DFT results

Formula, Space group, Method, Result
titanium technetium oxide Ti₂TcO₆, #136, r2SCAN+U, net magnetic moment μ 0.0 μB/atom
cobalt aluminum oxide Co₅Al₃O₁₂, #7, r2SCAN+U, B0 266 GPa
Lu₂CSe, #166, hybrid DFT (HSE06), computed electronic band gap 0.1 eV
CaBaB₄O₈, #3, hybrid DFT (HSE06), computed electronic band gap 6.4 eV
iron cobalt phosphide FeCoP, #129, DFT (PBE), formation energy -0.5 eV/atom
lithium molybdenum oxide Li₆Mo₂O₉, #166, DFT (r2SCAN), formation energy -2.2 eV/atom
LaICl₃, #11, DD-r2SCANH with spin-orbit coupling, minimum direct energy gap less the fundamental gap with the dielectric-dependent hybrid DD-r²SCANH 0.05 eV
double perovskite InNaRb₂F₆, -, DFT (r2SCAN), B0 45 GPa
CoMnO₄H₂, #43, r2SCAN+U, maximum magnetic moment on an individual atom 2.65 μ_B; saturation magnetization 0.00 T; energy of the lowest non-ferromagnetic order relative to the ferromagnetic state -2 meV per magnetic atom
rubidium chromium tin telluride Rb₂CrSnTe₄, #23, DFT (r2SCAN), mass density 4.79 g/cm^3; ΔE vs. competing phases 87 meV per atom; cohesive energy 2.85 eV/atom
Nd-Zn compound Nd₂Zn₁₇, #166, DFT (r2SCAN), formation energy -0.3 eV/atom
nickel palladium oxide NiPdO₂, #166, DFT (r2SCAN), formation energy -0.6 eV/atom
yttrium indium oxide (YInO₃), #194, DFT (r2SCAN), computed minimum direct energy gap 2.96 eV
Rb3CoFe3O8, P1, r2SCAN+U, maximum magnetic moment on an individual atom 3.65 μ_B; saturation magnetization 0.00 T; energy of the lowest non-ferromagnetic order relative to the ferromagnetic state -466 meV per magnetic atom
PaAsTe, I4/mmm, r2SCAN+rVV10, net magnetic moment μ 0.0 μB/atom
copper hafnium oxide Cu₄Hf₃O₈, #166, DFT (PBE), V/N 14 Å3/atom
LuAgOSe, P4bm, r2SCAN+D4, formation energy -2.1 eV/atom
beryllium manganese nitride BeMnN₂, #122, DFT (r2SCAN), maximum magnetic moment on an individual atom 2.51 μ_B; saturation magnetization 0.95 T; absolute spin polarisation at the Fermi level 85 %; energy of the lowest non-ferromagnetic order relative to the ferromagnetic state 25 meV per magnetic atom
H5O2I, C2/m, optB86b-vdW, mass density 2.61 g/cm^3
K2Ti3F12, I4mm, r2SCAN+U, maximum magnetic moment on an individual atom 0.67 μ_B; saturation magnetization 0.00 T; energy of the lowest non-ferromagnetic order relative to the ferromagnetic state -17 meV per magnetic atom
trigonal Bi₂Ge₂Te₅, -, r2SCAN+rVV10, rigidity modulus 24 GPa; E-modulus 59 GPa
Tm-Mg-Ir compound Tm₃Mg₅Ir₈, #221, DFT (r2SCAN), V/N 16 Å3/atom
AgPb2BS4, I-42m, r2SCAN+rVV10, formation energy -0.4 eV/atom
nickel beryllium silicide Ni₂BeSi, #4, DFT (PBEsol), mass density 6.43 g/cm^3; density of states at the Fermi level 0.26 per eV per atom